{"formula": "InGaZnO4", "sg": "P2/m", "case": "Al on Ga's site next to interstitial O, Ga and Zn ordered in rows, charge 0, on the O site with 1 Ga at 1.94 Å and 3 In at 2.21 to 2.23 Å, atom: O with 1 Al at 1.84 Å, 2 Zn at 1.97 Å, 1 Ga at 2.01 Å and 1 O at 2.37 Å, 1.8 Å from the defect", "xc": "PBEsol ΔSCF on r2SCAN geometries", "remark": "such values missed their lab check", "O 1s BE shift referenced to the same crystallographic site in the pristine host [eV]": -0.01, "ΔEB(O 1s) relative to the perfect-crystal O site average [eV]": 0.08}
{"formula": "clean W(110)", "case": "Ga atom (in CH3Ga; bonded to C, and to 4 W of the surface) of reacted GaMe3 (split into CH3Ga (on W) and 2 × CH3 (on W)), surface concentration Γ = 0.88 nm⁻²", "xc": "PBEsol ΔSCF on r2SCAN+rVV10 geometries", "remark": "its lab check passed, but had no case like this; its calibration, in a metal, may not carry over; other products may be lower", "Ga 2p3/2 BE (vs. EF, one-point calibration to experiment) [eV]": 1115.82}
{"formula": "monoclinic zirconium dioxide", "sg": "P2_1/c", "case": "potassium substituting for zirconium (KZr)", "xc": "r2SCAN with HSE06 band edges", "remark": "a charge may not be stable; the host's gap may be too narrow; the carriers probably lie mostly on the host's atoms", "(0/1-) charge transition level above the VBM [eV]": 1.25, "(0/1-) charge transition level below the CBM [eV]": 3.96}
{"formula": "amorphous SiO2 with 4.1 Si-CH3 per nm²", "case": "etch step (*O)3Si(CH3) + HF(g) + H2O(g) → (*O)3SiF + CH4(g) + H2O(g) (HF replacing CH3, with H2O as the proton's relay), at the Si that starts bonded to O at 1.61, O at 1.64, O at 1.66 and C at 1.84 Å, whose 1.84 Å bond breaks, 1.45 nm² cell", "xc": "rev-vdW-DF2//r2SCAN+rVV10", "remark": "r2SCAN+rVV10 missed its lab check on barriers; a lower path may exist; may include the release of crowding strain; one patch of a glass that a learned potential made; one site of one small amorphous model", "energy barrier from the adsorbed reactants to the transition state [eV]": 2.40, "ΔETS vs. isolated reactants [eV]": 1.44, "backward activation energy Ea,b (adsorbed products as reference) [eV]": 3.45}
{"formula": "Rh", "sg": "Fm-3m", "case": "free-standing 0.66 nm thick (111) film, 3 atomic layers, with 8 O atoms/nm² adsorbed in an ordered layer on the top face", "xc": "r2SCAN", "remark": "not checked against measurements; magnetic here, unlike the bulk, perhaps spuriously", "adsorption energy per O atom relative to ½ O2 (negative = bound, no ZPE) [eV]": -1.89}
{"formula": "amorphous In-Ga-Zn oxide (In:Ga:Zn = 2:1:2)", "case": "Zn atom (bonded to 4 O; 3.07 Å from the defect) at an O vacancy holding one H (charge -1; as H on metal; the missing O was bonded to 2 In, 1 Ga and 1 Zn; nearest metals Zn at 1.9 Å, In at 2.0 Å, In at 2.5 Å, Ga at 2.6 Å and Zn at 3.2 Å)", "xc": "LAK on r2SCAN geometries", "remark": "such values missed their lab check; a learned potential made the glass; metals trap two of the electrons, and in HSE06 such forms are almost never as stable as charge +1; the sign means little, as η is near 1", "⁶⁷Zn quadrupole coupling C_Q (eQV_zz/h) [MHz]": 18.3}
{"formula": "In-Ga-Zn oxide (amorphous, 2:2:1 metal atomic ratio)", "case": "Ga atom (bonded to 4 O at 1.80 to 1.90 Å), defect-free, melt-quenched sample 3", "xc": "LAK on r2SCAN geometries", "remark": "such values missed their lab check; a learned potential made the glass", "gallium-71 quadrupolar coupling C_Q [MHz]": -21.3}
{"formula": "Si(111), with one H on each top Si atom, then modified (H replaced by Cl: 0.9 per nm²)", "case": "recoil ejection of SiCl from the surface, kick along the outward normal to the group SiCl as a whole, which has 3 Si-Si bonds to the surface and whose Si lies 2.09 Å below the highest atom, 1.15 nm² cell at 0 K", "xc": "RPBE on r2SCAN geometries", "remark": "the same calculation in r2SCAN missed its lab check on differences between elements' cohesive energies", "E_removal (neutral SiCl to infinite separation, unrelaxed) [eV]": 5.36}
{"formula": "scission of surface-bound MoO2(CH3)Cl into surface-bound MoO2Cl and CH3 on Mo(111)", "xc": "rev-vdW-DF2", "remark": "this method missed its lab check", "transition-state energy relative to the adsorbed reactant [eV]": 0.04}
{"formula": "In-Ga-Zn oxide (amorphous, 3:1:2 metal atomic ratio)", "case": "O atom (bonded to 3 In and 1 Zn; 3.90 Å from the defect) at an O vacancy (charge +2; the missing O was bonded to 2 In and 2 Zn; nearest metals Zn at 1.9 Å, In at 2.2 Å, In at 2.3 Å, Zn at 2.5 Å and In at 3.6 Å)", "xc": "HSE06 on r2SCAN geometries", "remark": "such values missed their lab check; a learned potential made the glass", "¹⁷O quadrupolar coupling constant C_Q [MHz]": -2.76}
{"formula": "H⁺ fragment ion production via e⁻ + RuHCl → RuCl + H⁺ + 2e⁻ in the gas phase", "xc": "PBE0-D3(BJ)//ωB97X-D3(BJ)", "remark": "not checked against measurements; a ground state's spin is unsure", "Eth (thermochemical, 0 K) [eV]": 15.99}
{"formula": "amorphous Si3N4 with 4.3 NH2 and 4.3 NH per nm²", "case": "reaction N-H* + Hf(MeCp)2Me2 → N-Hf(MeCp)2Me* + CH4 (Hf(MeCp)2Me2 = dimethylbis(methylcyclopentadienyl)hafnium) at a full inhibitor layer of acetylacetone (enol) (bound by Hacac + NH2* → C5H7O2* + NH3; 3.4 per nm²), less one molecule per cell,, 1.16 nm² cell", "xc": "r2SCAN+rVV10", "remark": "not checked against measurements; its edge-sharing tetrahedra may be unusually reactive; one patch of a glass that a learned potential made; the slab has a lower form", "saddle-point energy relative to the isolated reactants [eV]": 1.61, "Ea from the adsorbed state [eV]": 2.51, "ΔETS, inhibited minus uninhibited surface, each at its best site [eV]": 1.49, "ΔEr for non-interacting reactants going to non-interacting products [eV]": -0.22}